Computed values

Formula  Space group  Case  Functional  Remark  Result
Zr5Sn3C  P63/mcm  r2SCAN lattice parameters and atomic positions  HSE06 + Boltzmann transport with a constant mean free path  not checked against measurements  transverse orbital magnetoresistance ratio averaged over three axes for field times mean free path of 100 T nm 2.5 %; transverse orbital magnetoresistance ratio averaged over three axes for field times mean free path of 1000 T nm 55 %; orbital magnetoresistance with field parallel to current (average of three axes, B times mean free path = 100 T nm) 1.2 %; orbital magnetoresistance with field parallel to current (average of three axes, B times mean free path = 1000 T nm) 15 %
zinc blende AlN doped with 16.7% Nd on the cation sites  -  zero stress, one Al40Nd8N48 special quasirandom structure (SQS)  r2SCAN+rVV10  -  average Bader charge of Al 2.48 e; average Bader charge of Nd 1.82 e; average Bader charge of N -2.37 e
amorphous In-Ga-Zn-O (In:Ga:Zn = 2:1:2)  -  In atom (with a share of the trapped electrons; neighbours O at 2.04, 2.18 and 2.19 Å; nearest metal Zn at 2.56 Å; 1.87 Å from the defect) at an O vacancy (charge 0; the missing O was bonded to 2 In and 2 Zn; nearest metals Zn at 1.8 Å, In at 1.9 Å, Zn at 2.2 Å, In at 2.5 Å and In at 2.9 Å)  r²SCAN  not checked against measurements; a learned potential made the glass; it may ionize in a larger cell; with the core hole its sign may differ  initial-state In 1s core-level binding energy shift relative to the In average in the defect-free film 0.05 eV; initial-state indium 1s core-electron binding energy minus that of the same atom without the defect 0.02 eV
amorphous In-Ga-Zn oxide (In:Ga:Zn = 10:1:1)  -  O atom (bonded to 4 In; 2.69 Å from the defect) at an O vacancy holding one H (charge +1; as H on metal; the missing O was bonded to 4 In; nearest metals In at 2.1 Å, In at 2.2 Å, In at 2.3 Å, In at 2.6 Å and In at 3.5 Å)  HSE06 on r2SCAN geometries  such values missed their lab check; a learned potential made the glass  nuclear quadrupole coupling constant C_Q of ¹⁷O 2.31 MHz
single As-for-Al substitution in the surface plane of RhAl(110) with mixed Al/Rh termination  -  -  rev-vdW-DF2  -  As height above the topmost atoms of the clean surface 0.29 angstrom; displacement Δr of As from its nominal lattice site 0.29 angstrom; r(As–nearest Rh) 2.58 angstrom; r(As–nearest Al) 3.02 angstrom; QTAIM charge of As -0.05 e; max. host atom displacement 0.07 angstrom
amorphous form of Ga2O3  -  108 O atoms, quenched sample no. 3, free of defects  r²SCAN  not checked against measurements; a learned potential made the glass  initial-state O 1s core-level shift (CLS) from the mean binding energy of all O sites, averaged over the 96 with 3 Ga nearest neighbours -0.01 eV; initial-state O 1s core-level shift (CLS) from the mean binding energy of all O sites, averaged over the 11 with 4 Ga nearest neighbours 0.16 eV
low-density a-InGaZnO4 (ρ = 4.75 g/cm³)  -  O atom (neighbours In at 2.09 Å (which has 5 O), In at 2.14 Å (5 O), In at 2.22 Å (5 O), In at 2.32 Å (5 O); 2.66 Å from the defect) at an O vacancy (charge +2; the missing O was bonded to 3 In; nearest metals In at 2.3 Å, In at 2.5 Å, In at 2.7 Å, Ga at 3.2 Å and Ga at 3.6 Å), broadening = 1 eV, energy calibrated to expt. ZnO peak  r2SCAN with a full core hole  not checked against measurements; a learned potential made the glass  O K-edge absorption cross section at the 1st of 2 peaks 1.24 Mb; cross section at the 2nd of 2 maxima in the O K-edge NEXAFS 0.64 Mb
amorphous In-Ga-Zn-O (In:Ga:Zn = 4:2:3)  -  O atom (bonded to 1 In and 2 Zn; to 2 In and 2 Zn without the defect; 2.02 Å from the defect) at interstitial H (charge -1; as a hydroxyl; nearest metals Zn at 2.4 Å, Ga at 2.5 Å, Zn at 3.0 Å, In at 3.2 Å and Ga at 3.3 Å)  LAK on r2SCAN geometries  such values missed their lab check; a learned potential made the glass; it may ionize in a larger cell; metals trap two of the electrons, and in HSE06 such forms are almost never as stable as charge +1; includes a lasting rearrangement of the glass; the sign means little, as η is near 1  nuclear quadrupole coupling constant C_Q of ¹⁷O 2.80 MHz
zinc-blende SiGe  F-43m  B on Ge's site next to a vacancy of Si, an ordered alloy, net spin 0 μB at charge +1 and 1 μB at charge 0  DD-r2SCAN  -  offset ΔQ of the potential energy curve minima for charge states +1 and 0 3.34 amu^½ Å; max. atomic displacement, +1/0 0.22 angstrom
the gas-phase protolysis RhCl(CO)2 + (CH3)2NNH2 → Rh(CH3N(CH3)NH)(CO)2 + HCl  -  -  transition-state theory with Eckart tunneling on PBE0-D3(BJ)//ωB97X-D3(BJ)  the same calculation in ωB97M-V missed its lab check on rates; overstated, as the saddle lies below the reactants; the pair may be trapped as a complex  log10 k_HPL at 100 °C (k in cm³/molecule/s) -10.0; log10 k_HPL at 200 °C (k in cm³/molecule/s) -10.9; log10 k_HPL at 300 °C (k in cm³/molecule/s) -11.8; log10 k_HPL at 400 °C (k in cm³/molecule/s) -12.4
Si/Ti-terminated Ti5Si3(0001) with adsorbed SiH3CH3  -  -  rev-vdW-DF2  this method missed its lab check; the program warned about an electronic state  surface binding energy of the adsorbate, E_b (negative if bound) -2.50 eV; E_form (ref. CH4(g), SiH4(g), H2(g)) -2.25 eV
gas-phase dissociative ionization e⁻ + guan → CH3CHNC(N(CH3)2)NCH(CH3)2⁺ + CH3 + 2 e⁻  -  parent molecule: the neutral radical of the N,N'-diisopropyl-2-dimethylamidoguanidinato ligand  r2SCAN-D4//ωB97X-D3(BJ)  not checked against measurements  thermochemical threshold at 0 K 7.90 eV
amorphous Al2O3 with 7.2 OH per 100 Å² of surface  -  reaction [C2H3O2]* + WCl5 → Cl* + [C2H3O2]WCl4* at a full inhibitor layer of acetic acid (bound by AcOH + OH* → C2H3O2* + H2O; 5.4 per nm²), cell footprint 1.11 nm²  rev-vdW-DF2//r2SCAN+rVV10  not checked against measurements; from a constrained structure, not a true saddle; one patch of a glass that a learned potential made; the reference layer relaxed to a lower form; the slab has a lower form  E_TS − E(separated reactants) 1.11 eV; energy barrier with respect to the adsorbed state 2.21 eV
Rh  Fm-3m  O migration by the interstitial mechanism, at the highest saddle for diffusion in three dimensions, O next to 3 Rh  r²SCAN  -  partial charge on oxygen from Bader analysis -0.87 e; V_Bader(O) 7.3 Å³
a shorted capacitor of polar (Pca21) Hf0.5Zr0.5O2 (111) between Ag(111) electrodes  -  6 cation planes thick, ordered alloy, fcc Ag strained to fit the film, abrupt single-domain model, polarization counted from cubic fluorite  HSE06 band edges on the r2SCAN+rVV10 line-up  this method missed its lab check; the electrode is strained by up to 6.6%; an electrode reconstructed  n-type SBH (polarization away from the interface) 2.07 eV; electron injection barrier at the electrode to which the polarization points 1.39 eV; φ_Bp at the interface where P points from the electrode into the film 3.67 eV; p-type Schottky barrier with polarisation pointing towards the interface 4.35 eV
transition state in the aqueous cleavage of the Si-H bond of SiH(SiH3)2-H (a cluster model of silicon) by H3PO4  -  3 further explicit waters, etchant at 1 mol/L, direct path with no adduct; at this point: Si-O forms, Si-H breaks and 2 H transfers  ωB97M-V/SMD//B3LYP-D4  -  Wiberg bond index (WBI) for the Si-H bond to the departing group 0.42; IAO atomic charge at the Si centre 0.47 e; leaving-hydrogen IAO charge -0.28 e; Wiberg bond order (WBO) of the forming silicon–oxygen bond 0.41
β-Si3N4(0001) with 6.0 NH2 and 6.0 NH per nm²  -  band of the twist of NH2 bonded to Hf and Si (mixed with the wag of NH2 bonded to Hf and Si; 2 modes per cell) at the reacting site before the step N-HfCl3* + NH3 → N-HfCl2(NH2)* + HCl (earlier: HfCl4 binds at N-H and loses Cl as HCl), 1.5 nm² cell  PBEsol  not checked against measurements  infrared band strength per cell for out-of-plane polarisation 32 km/mol
amorphous SiO2 with 4.1 OH per nm²  -  band of the symmetric Si-O stretch of OH bonded to Si (mixed with the motion of the slab's own bonds; one mode per cell) at the reacting site after the step O-H* + SiMe3Cl → O-SiMe3* + HCl, 1.5 nm² cell  r2SCAN+rVV10  not checked against measurements; one small patch, and a learned potential made the glass; the product may have lower forms  infrared band strength per cell for out-of-plane polarisation 29 km/mol
amorphous In-Ga-Zn oxide (In:Ga:Zn = 1:1:4)  -  Ga atom (neighbours O at 1.80, 1.82 and 1.84 Å; H at 1.71 Å; nearest metal Zn at 2.89 Å; 1.71 Å from the defect) at an O vacancy holding one H (charge +1; as H on metal; the missing O was bonded to 1 Ga and 2 Zn; nearest metals Zn at 1.9 Å, Ga at 1.9 Å, Zn at 2.3 Å, Zn at 3.5 Å and In at 3.6 Å)  r²SCAN  such values missed their lab check; a learned potential made the glass  ⁷¹Ga quadrupole coupling C_Q (eQV_zz/h) -17.2 MHz; asymmetry parameter η of the electric field gradient tensor 0.78
H-covered AlN(0001) with a 2×2 N-adatom reconstruction  -  reaction AlCl3(g) + H* → AlCl2* + HCl(g) (exchange with a surface group; the molecule's Cl atom bonds to the surface group's H atom, and the rest of the molecule stays on the surface) at a surface N adatom, cell cross-section 1.00 nm² parallel to the surface  r2SCAN+rVV10  -  change in zero-point energy on adsorption, before reaction 0.03 eV; zero-point energy correction to the reaction energy from the separated reactants to the separated products -0.12 eV
amorphous In-Ga-Zn-O (In:Ga:Zn = 2:1:3)  -  Ga atom (bonded to 4 O; to 5 O without the defect; 3.83 Å from the defect) at interstitial H (charge -1; as a hydroxyl; nearest metals Zn at 2.5 Å, Zn at 2.5 Å, Zn at 2.6 Å, In at 2.7 Å and In at 2.7 Å)  HSE06 on r2SCAN geometries  such values missed their lab check; a learned potential made the glass; metals trap two of the electrons, and in HSE06 such forms are almost never as stable as charge +1; includes a lasting rearrangement of the glass  ⁷¹Ga quadrupole coupling C_Q (eQV_zz/h) -24.2 MHz
monoclinic HfO2  P21/c  Al on Hf's site next to interstitial H, net spin 1 μB at charge +1 and 0 μB at charge 0  DD-r2SCAN  the same atoms are lower as another defect; the host itself traps this carrier about as well  (+/0) defect level above the top of the valence band 0.96 eV; (+/0) defect level below the bottom of the conduction band 5.62 eV
B in place of one Al atom 2.4 Å below the Al(111) surface  -  B relaxes off the site  rev-vdW-DF2  this method missed its lab check on pure metals; a whole plane shifted sideways, so it may depend on the slab's size; metastable, as a structure with a displaced host atom lies lower  reaction energy of B-for-Al substitution by BH3 gas, with 3/2 H2(g) and solid Al as by-products 0.52 eV; energy change on moving the impurity to this site from an equivalent site 4.7 Å below the surface -0.15 eV
silicon carbodiimide nitride  Aea2  point defect O_i  r2SCAN with HSE06 band edges  a lower state may be missing; a further charge may be stable  most positive thermodynamically stable charge state 0.00 e; lowest stable charge state q -2 e